{"compound": "ordered Ge0.5Si0.5O2", "space_group": "C2221", "system": "+1% equibiaxial strain in (010)", "method": "MACE-MPA-0 (machine-learned potential)", "ΔE vs. the undeformed cell [meV atom⁻¹]": 0.413, "mean in-plane stress (negative in compression) [GPa]": 0.421}
{"compound": "Fe3O4 (triiron tetraoxide)", "space_group": "Fd-3m", "system": "-0.8% equibiaxial strain in (110)", "method": "PET-OMat-S (machine-learned potential)", "remark": "not the ground state", "ΔE vs. the undeformed cell [meV atom⁻¹]": 1.352, "mean in-plane stress (negative in compression) [GPa]": -2.225}